Computed values

At the PBEsol level, Te3Se5 [Pm-3m] (remark: doubtful: the cell and its end members may not have kept one structure) shows a mixing energy relative to Te and Se in the Pm-3m structure of -4.853 meV per atom.

According to PBE, Se3 Te5 [No. 221] (remark: doubtful: it includes the strain energy of another functional's geometry) has a mixing energy relative to Te and Se in the Pm-3m structure of -3.336 meV per atom.